Calculated properties

Task: estimate the DFT (LDA) result for SnSi7 in Amm2 (on the lattice of GeSi7).
Answer: density of states within about 0.2 eV of the Fermi level 0.040 states/eV per atom

Task: estimate the MACE-MPA-0 (machine-learned potential) result for FeMnB2 in Amm2 (+1.5% biaxial strain in the (001) plane).
Answer: energy relative to the unstrained cell 4.493 meV/atom and mean in-plane stress, positive in tension 5.928 GPa

Task: estimate the DFT (r2SCAN) result for Au3Ni in P4/mmm.
Answer: lattice constant a 2.921 Å, lattice constant c 7.375 Å, density 17.15 g/cm³, mean distance to the nearest neighbour 2.701 Å and shortest distance from Au to another atom 2.630 Å

Task: estimate the optB86b-vdW result for Sn4S6TeSe in Cm (remark: doubtful: it includes the strain energy of another functional's geometry).
Answer: energy of mixing from Sn2S3Se and Sn2S3Te in the C2/m structure 2.094 meV/atom

Task: estimate the PBEsol+U result for Mn3Ca2As2O2 in I-4m2.
Answer: theoretical band gap 0.0 eV

Q: What does PET-OMat-S (machine-learned potential) give for GaAuTe2 in I-42d?
A: The lowest optical phonon at the zone centre (negative if imaginary) is 19.52 cm⁻¹.

Q: What does DFT (r2SCAN) give for SnAuCa2 in P4/mmm?
A: The energy of formation is -0.8 eV per atom.

Q: What does DFT (r2SCAN) give for TaSi4C5 in Cm (remark: doubtful: it includes the strain energy of another functional's geometry)?
A: The energy of formation is 0.6 eV per atom.

Task: estimate the PET-OMAD-S (machine-learned potential) result for GaScAg2SSe3 in P1.
Answer: energy of formation -0.7 eV per atom

Task: estimate the hybrid DFT (HSE06) result for Al2Si2S3O3 in P1.
Answer: theoretical smallest direct gap 3.970 eV

Task: estimate the HSE06+D3(BJ) result for BiSb3STe5 in Pm.
Answer: theoretical band gap 0.5 eV

Task: estimate the DFT (PBEsol) result for Ag2Ti in Cmcm (on the lattice of TiCu2) (remark: doubtful).
Answer: resistivity at 300 K 25 μΩ cm

Q: What does MACE-MPA-0 (machine-learned potential) give for ZnMn4SSeTe3 in Cm (remark: not the ground state; without LO-TO splitting)?
A: The top optical phonon is 279 cm⁻¹.

Task: estimate the PET-OMat-S (machine-learned potential) result for ZrWC2 in P-6 (remark: without LO-TO splitting).
Answer: top optical phonon 812 cm⁻¹

Task: estimate the SevenNet-0 (machine-learned potential) result for A15 V3Ge in Pm-3n (+1.2% shear strain between [001] and [110]).
Answer: energy relative to the unstrained cell 0.326 meV/atom and shear stress 0.642 GPa

Q: What does mBEEF give for ZnBeTe2 in Cm?
A: The hole mass (harmonic mean over directions) is 0.305 m_e.

Q: What does PET-OMAD-S (machine-learned potential) give for InTa3C in Cmcm?
A: The lowest optical phonon at the zone centre (negative if imaginary) is 72.85 cm⁻¹.

Task: estimate the optPBE-vdW result for SnH4 in C2/c (at 2 GPa).
Answer: lowest optical phonon at the zone centre (negative if imaginary) 42.16 cm⁻¹

Task: estimate the hybrid DFT (HSE06) result for KIrS2 in P63/mmc.
Answer: theoretical band gap 2.3 eV

Q: What does HSE06+D3(BJ) give for Hf5C in R-3m?
A: The density of states within about 0.2 eV of the Fermi level is 0.696 states/eV per atom.

Q: What does hybrid DFT (HSE06) give for CsCl-type LiPd in Pm-3m (+1% biaxial strain in the (111) plane)?
A: The theoretical band gap is 0.0 eV.

Task: estimate the DD-PBE0 result for Ga2STe2 in I41md (on the lattice of In2STe2).
Answer: theoretical smallest direct gap 1.399 eV

Task: estimate the r²SCAN+D3(BJ) result for CS14 in R-3m (at 3 GPa).
Answer: lowest optical phonon at the zone centre (negative if imaginary) 37.38 cm⁻¹

Q: What does DFT (PBEsol) give for CaSr3N2F2 in R-3m?
A: The mean electronic relative permittivity is 4.689 and the long-wavelength refractive index (mean over directions) is 2.165.

Task: estimate the hybrid DFT (HSE06) result for AlInN2 in R3m.
Answer: volume 13 Å³ per atom

Q: What does HSEsol give for Cu2BaO3 in Cmmm?
A: The density of states within about 0.4 eV of the Fermi level is 0.209 states/eV per atom.

Task: estimate the optPBE-vdW result for Zn2Co2Ge in P-3m1.
Answer: density of states within about 0.2 eV of the Fermi level 0.672 states/eV per atom

Q: What does hybrid DFT (HSE06) give for anticotunnite Li2O (-1.2% biaxial strain in the (001) plane)?
A: The theoretical smallest direct gap is 7.672 eV.

Q: What does PET-OMAD-S (machine-learned potential) give for LuZnRbBr6 in P312?
A: The lowest optical phonon at the zone centre (negative if imaginary) is 28.02 cm⁻¹.

Task: estimate the WC result for K4SSe in P4/mmm.
Answer: theoretical smallest direct gap 2.188 eV

Q: What does DFT (r2SCAN) give for Ca2Li2Br5Cl in P1?
A: The static permittivity is 9.

In the lab, LaGaO3 (perovskite, Pnma) shows a density of 7.208 g/cm³ (from unit-cell volume).
Q: What does DFT (r2SCAN) give for LaGaO3 in P63/mmc?
A: The density is 6.015 g/cm³, the mean distance to the nearest neighbour is 2.016 Å, the lattice constant a is 3.805 Å, the lattice constant c is 11.30 Å and the mean distance from the Ga site to its 5 nearest neighbours is 2.047 Å.